Simulation summary

r²SCAN+rVV10 gives the (0001) surface of h-BN (P63/mmc) a CBM depth below vacuum (semi-local functional) of 1.31 eV and an E_vac − E_VBM (semilocal DFT) of 6.06 eV. In experiments on BN (cubic, F-43m), the electron affinity is -0.3 eV.
r²SCAN+rVV10 predicts that tetragonal PbIF(001) surface (P4/nmm) has a CBM depth below vacuum (semi-local functional) of 4.38 eV and an E_vac − E_VBM (semilocal DFT) of 6.39 eV.
r²SCAN+rVV10 gives orthorhombic WO2Cl2(100) surface (Pmc21) a CBM depth below vacuum (semi-local functional) of 5.83 eV and an E_vac − E_VBM (semilocal DFT) of 8.34 eV.
DFT (r2SCAN) predicts that the (0001) surface of Sc6WO12 (R-3) has a CBM depth below vacuum (semi-local functional) of 3.33 eV and an E_vac − E_VBM (semilocal DFT) of 7.06 eV.
r²SCAN+rVV10 gives the (010) surface of BaNb2O6 (Pbam) a CBM depth below vacuum (semi-local functional) of 2.76 eV and an E_vac − E_VBM (semilocal DFT) of 5.86 eV.
r²SCAN+rVV10 gives rhombohedral RbSbF6(11-20) surface (R-3) a CBM depth below vacuum (semi-local functional) of 4.09 eV and an E_vac − E_VBM (semilocal DFT) of 10.34 eV.
r²SCAN+rVV10 gives anti-Ruddlesden–Popper Ca4Bi2O(001) surface a CBM depth below vacuum (semi-local functional) of 2.77 eV and an E_vac − E_VBM (semilocal DFT) of 3.92 eV.
r²SCAN+rVV10 predicts that rhombohedral CdBr2(0001) surface (R-3m) has a CBM depth below vacuum (semi-local functional) of 4.05 eV and an E_vac − E_VBM (semilocal DFT) of 7.52 eV.
r²SCAN+rVV10 gives monoclinic Cu2Al2SeS3(100) surface (Pm) a CBM depth below vacuum (semi-local functional) of 3.15 eV and an E_vac − E_VBM (semilocal DFT) of 5.09 eV.
r²SCAN+rVV10 gives cinnabar HgTe(10-10) surface a CBM depth below vacuum (semi-local functional) of 4.20 eV and an E_vac − E_VBM (semilocal DFT) of 4.97 eV. As measured, HgTe (F-43m) has an electron affinity of 5.5 eV and an ionisation energy of 5.5 eV (photoelectric threshold).
r²SCAN+rVV10 predicts that monoclinic NbOBr2(100) surface (C2) has a CBM depth below vacuum (semi-local functional) of 4.86 eV and an E_vac − E_VBM (semilocal DFT) of 5.95 eV.
r²SCAN+rVV10 gives monoclinic CuP4Se3Cl(100) surface (P21/c) a CBM depth below vacuum (semi-local functional) of 3.49 eV and an E_vac − E_VBM (semilocal DFT) of 5.16 eV.
r²SCAN+rVV10 predicts that monoclinic ZnIn2TeS3(001) surface (P2/m) has a CBM depth below vacuum (semi-local functional) of 4.58 eV and an E_vac − E_VBM (semilocal DFT) of 5.92 eV.
r²SCAN+rVV10 gives orthorhombic Na2CdCl4(010) surface (Pbam) a CBM depth below vacuum (semi-local functional) of 3.29 eV and an E_vac − E_VBM (semilocal DFT) of 7.65 eV.
r²SCAN+rVV10 gives cubic Tl3TaS4(110) surface (I-43m) a CBM depth below vacuum (semi-local functional) of 2.86 eV and an E_vac − E_VBM (semilocal DFT) of 5.67 eV.
r²SCAN+rVV10 predicts that the (001) surface of Pb2HgO2Cl2 (C2/m) has a CBM depth below vacuum (semi-local functional) of 3.46 eV and an E_vac − E_VBM (semilocal DFT) of 6.01 eV.
r²SCAN+rVV10 gives triclinic Tl2AlTeI3(010) surface (P-1) a CBM depth below vacuum (semi-local functional) of 3.22 eV and an E_vac − E_VBM (semilocal DFT) of 5.26 eV.
r²SCAN+rVV10 predicts that 2H delafossite AgCoO2(10-10) surface has a CBM depth below vacuum (semi-local functional) of 4.33 eV and an E_vac − E_VBM (semilocal DFT) of 5.42 eV.
r²SCAN+rVV10 predicts that monoclinic HfZrTe2O8(100) surface (P21) has a CBM depth below vacuum (semi-local functional) of 1.29 eV and an E_vac − E_VBM (semilocal DFT) of 5.16 eV.
r²SCAN+rVV10 gives the (010) surface of Zn2ZrTiN4 (Pc) a CBM depth below vacuum (semi-local functional) of 3.02 eV and an E_vac − E_VBM (semilocal DFT) of 4.87 eV.
r²SCAN+rVV10 predicts that the (100) surface of Sc2O2IBr (C2/m) has a CBM depth below vacuum (semi-local functional) of 3.71 eV and an E_vac − E_VBM (semilocal DFT) of 6.66 eV.
r²SCAN+rVV10 predicts that beta-PbO(100) surface (Pbcm) has a CBM depth below vacuum (semi-local functional) of 2.48 eV and an E_vac − E_VBM (semilocal DFT) of 4.88 eV.
r²SCAN+rVV10 gives wurtzite ZnTe(10-10) surface a CBM depth below vacuum (semi-local functional) of 3.34 eV and an E_vac − E_VBM (semilocal DFT) of 5.32 eV. When ZnTe (F-43m) is measured, the electron affinity is 3.5 eV (approximate value) and the ionisation energy is 5.79 eV.